Simulation summary

formula  symmetry  theory  remark  Debye temperature from elastic constants [K]
Hf2NiTi  P4mm  DFT (PBEsol)  -  284.5
Rb2S4ScY  P-3m1  DFT (PBEsol)  -  324.0
AlInPSb  P222_1  PET-MAD-S 1.6 (machine-learned potential)  -  277.7
Au2GeHgSSe2Te  P1  r2SCAN meta-GGA  doubtful: it relaxed to a cell whose proportions differ from the given one's by over 8%  121.7
F2INbO4  P1  r²SCAN+D3(BJ)  -  308.4
Cu2ZnBr4  P-42m  AM05  -  167.3
HfZrN2  P4/mmm  PET-OMat-S (machine-learned potential)  -  516.9
BeAg2SiTe4  I-4  DFT (PBEsol)  -  210.5
HfO6TiZn2  R3  DFT (PBEsol)  -  503.9
O3PdSr  P6_322  DFT (PBEsol)  -  378.8
PbTi2Zn  P4/mmm  HSE06 hybrid DFT  -  354.1
AgSe2Y  P-3m1  HSE06 hybrid DFT  -  185.7
YZr3  P-6m2  DFT (PBEsol)  -  286.2
Ca2SrTe3  P-3m1  r2SCAN meta-GGA  -  240.0
Al2Au2GaNiTi3  Amm2  DFT (PBEsol)  -  345.5
Cu2SnSTe2  Cmc21  MACE-MPA-0 (machine-learned potential)  -  172.4
Cd2HgMgSe4  Pmm2  DFT (PBEsol)  -  179.1
Fe3CoNi  Cmcm  PET-OMat-S (machine-learned potential)  -  371.0
In2PSb  Cm  PET-OMAD-S (machine-learned potential)  -  221.7
AlIrLi2O4  P2/m  N12  -  525.3
CdO3V  Cmcm  HSE06 hybrid DFT  -  324.3
Li3Bi  Immm  PET-OMAD-S (machine-learned potential)  -  239.8
GaAlSb2  P2/m  PET-OMAD-S (machine-learned potential)  -  247.5
OPSc2  R-3m  HSE06 hybrid DFT  -  602.8